First-principles data

## α-cristobalite SiO2(101) with 4.9 single silanols per nm², reaction O-InMe2* → O-In(CH2)* + CH4 (hydrogen transfer between ligands; following O-H* + InMe3 → O-InMe2* + CH4; the grafted In is bonded to one O and one OH of the surface), 1.63 nm² cell
RPBE//r²SCAN+rVV10 results
remark: not checked against measurements
reaction energy (to the separated products, at the best site found): 1.92 eV

## reaction SiCH3* → CH3* + Si* on Si-terminated NiSi2(111) precovered with 5.2 CH3 per nm², surface cell area 1.15 nm²
optB88-vdW//rev-vdW-DF2 results
remark: not checked against measurements
reaction energy (each species adsorbed separately): -0.25 eV

## reaction SiIOC(CH₃)(CHC(CH₃)(O))* → SiOC(CH₃)(CHC(CH₃)(O))* + I* at the Sc/Si-terminated ScSi(010) surface, with lattice constants c < a < b
r²SCAN+rVV10//rev-vdW-DF2 results
remark: not checked against measurements
reaction energy (each species adsorbed separately): -1.00 eV

## decomposition of surface-bound SiFI₂ to surface-bound SiFI and I on Si-terminated ZrSi₂(021) (c < a < b)
rev-vdW-DF2 results
remark: not checked against measurements
reaction energy (each species adsorbed separately): -0.96 eV

## H₂(ad) → 2 H(ad) on the Me-amd-precovered Rh(111) surface, 2.5 Me-amd per nm², 1.57 nm² cell, Me-amd: N,N'-dimethylacetamidinate
RPBE//rev-vdW-DF2 results
remark: not checked against measurements; it may split as it lands
reaction energy (each species adsorbed separately): -0.65 eV

## Si(111) covered by 1 ML H (one per top Si atom), etch step (*Si)2Si(OH)2 + OH(g) → (*Si)Si(OH)3 + *Si• (OH• breaking the Si-Si back bond; once the site has reacted with 1 H2O), 1.15 nm² surface cell
HSE06-D3(BJ)//r²SCAN+rVV10 with a CCSD(T) cluster correction results
remark: not checked against measurements; the path was followed in a higher electronic state
reaction energy (from the separated reactants to the product): -2.83 eV

## AlI₃* → AlI₂* + I*, Al/Cu-terminated θ-CuAl₂(101)
RPBE//rev-vdW-DF2 results
remark: this method puts whole depositions too far uphill
reaction energy (each species adsorbed separately): -0.17 eV

## a-GeSe, reaction Ge-Se + H2O → Ge-OH + H-Se of one molecule with one Ge-Se bond, at one 2.47 Å bond picked as typical, with the attacked Ge bonded to 2 Se and 2 Ge, and the leaving Se to 3 Ge at angles of 111° and 116° to the bond
rev-vdW-DF2 on r²SCAN+rVV10 geometries results
remark: the same calculation in r2SCAN+rVV10 missed its lab check on reaction energies; a learned potential made the glass
reaction energy (from the free gas and the empty glass, negative if favourable): 0.85 eV

## I transfer from adsorbed SiBr₂I to the Mo/Si-terminated tetragonal MoSi₂(110) surface to give SiBr₂* and I*
r²SCAN+rVV10//rev-vdW-DF2 results
remark: not checked against measurements
reaction energy (each species adsorbed separately): -0.27 eV

## reaction TaH(NH3)Cp2* → TaH(NH2)Cp2* + H* on N-terminated ε-TaN(10-11)
r²SCAN+rVV10//rev-vdW-DF2 results
remark: this method puts whole depositions too far uphill; an adsorbate's ring lies on the surface, and has nearly left its metal
reaction energy (each species adsorbed separately): -1.59 eV

## the reaction AlCl2F* → AlClF* + Cl* on Al-terminated Ni2Al3(10-11)
RPBE//rev-vdW-DF2 results
remark: this method puts whole depositions too far uphill
reaction energy (each species adsorbed separately): 0.04 eV

## otherwise hydrogen-covered germanium (001)-(2×1) surface, reaction F* + H* → HF(g) (recombinative desorption) at neighbouring atoms of two dimers in one row (Ge-F and Sn-H), 2.56 nm² surface cell
HSE06-D3(BJ)//r²SCAN+rVV10 with a ωB97M-V cluster correction results
remark: not checked against measurements
reaction energy (to the separated products): 1.70 eV
reaction energy (to the adsorbed products, before desorption): 1.32 eV
desorption energy of the gaseous product: 0.37 eV

## cleavage of CH₃CH(CH₃)NCCH₂* into CH₃C(CH₃)NCCH₂* and H* on Al/Cu-terminated η2-CuAl(001) (setting with b shortest and a longest)
RPBE//rev-vdW-DF2 results
remark: not checked against measurements
reaction energy (each species adsorbed separately): 0.70 eV

## elementary step SiCl₂F* + * → SiClF* + Cl* on Mo₅Si₃(110) with Si termination
rev-vdW-DF2 results
remark: not checked against measurements
reaction energy (each species adsorbed separately): -0.71 eV

## amorphous HfSiO4, reaction Si-O + H2S → Si-SH + H-O of one molecule with one Si-O bond, at one 1.65 Å bond picked as typical, with the attacked Si bonded to 4 O, and the leaving O to 1 Si and 2 Hf at angles of 95° and 127° to the bond
PBE0-D3(BJ) on r²SCAN+rVV10 geometries results
remark: the same calculation in r2SCAN+rVV10 missed its lab check on reaction energies; a learned potential made the glass; other bonds change too; the search is unsure in glasses with a metal; the molecule splits at another bond first
reaction energy (from the free gas and the empty glass, negative if favourable): 1.55 eV

## the reaction SiOCH(CH3)2* → CH3CH(CH3)O* + Si* on Si/Ti-terminated C54-TiSi2(131) (axes a < b < c)
RPBE//rev-vdW-DF2 results
remark: not checked against measurements
reaction energy (each species adsorbed separately): -0.62 eV

## dissociation of adsorbed Al(N(CH₃)₂)3Cl into adsorbed Al(N(CH₃)₂)2Cl and adsorbed N(CH₃)₂ on Al-terminated D0₂₃-ZrAl₃(110)
optB88-vdW//rev-vdW-DF2 results
remark: this method puts whole depositions too far uphill
reaction energy (each species adsorbed separately): -1.11 eV

## otherwise hydrogen-covered germanium (001)-(2×1) surface, reaction SnH3* + H* → SnH2* + H2(g) (elimination from an adsorbed fragment; the group's H leaves with the other site's H) at the two atoms of one dimer (Ge-SnH3 and Ge-H), 2.56 nm² surface cell
HSE06-D3(BJ)//r²SCAN+rVV10 with a CCSD(T) cluster correction results
remark: not checked against measurements; the path's product lies well above the lowest
reaction energy (to the separated products): 1.68 eV
reaction energy (to the adsorbed products, before desorption): 1.59 eV
desorption energy of the gaseous product: 0.09 eV

## the reaction H2O2* → 2 OH* on Ir(111) precovered with 9.7 O per nm², 1.03 nm² cell
optB88-vdW//rev-vdW-DF2 results
remark: not checked against measurements; the layer rearranges into a higher form than its reference, and a lower one may exist; the search may have missed a lower arrangement of the layer
reaction energy (each species adsorbed separately): -1.66 eV

## the reaction Ni(CH3N(CH3)CH2CHN(CH3)CH3)* → Ni* + CH3N(CH3)CH2CHN(CH3)CH3* on Al-terminated NiAl(100)
optB88-vdW//rev-vdW-DF2 results
remark: this method puts whole depositions too far uphill
reaction energy (each species adsorbed separately): -0.01 eV

## CHCHCCHCH₂CHC* dissociation to CCHCH₂CHCCHC* + H* at the (111) surface of platinum
optB88-vdW//rev-vdW-DF2 results
remark: not checked against measurements
reaction energy (each species adsorbed separately): 0.33 eV

## clean GaP(110), etch step (*P)2(*PCl)GaCl → the surface without it + GaCl(g) (GaCl leaving; once the site has reacted with 1 Cl2), 1.25 nm² surface cell
r²SCAN+rVV10 results
remark: not checked against measurements; it's only for a move to another site
reaction energy (to the adsorbed products, before desorption): 1.89 eV

## amorphous TeO2, reaction Te-O + H2O → Te-OH + H-O of one molecule with one Te-O bond, at one 2.02 Å bond picked as typical, with the attacked Te bonded to 4 O, and the leaving O to 2 Te at an angle of 119° to the bond
rev-vdW-DF2 on r²SCAN+rVV10 geometries results
remark: the same calculation in r2SCAN+rVV10 missed its lab check on reaction energies; a learned potential made the glass; the attacked bond doesn't fully break
reaction energy (from the free gas and the empty glass, negative if favourable): 0.53 eV

## (112̄0)-oriented α-AlF₃, ligand transfer F* + Hacac → acac* + HF, which hands acac to a top Al atom (originally bonded to 5 F), 1.39 nm² surface cell
HSE06-D3(BJ)//r²SCAN+rVV10 results
remark: not checked against measurements; the product has a lower form
reaction energy (from the separated reactants to the separated products): -0.90 eV
desorption energy of the gaseous product: 1.41 eV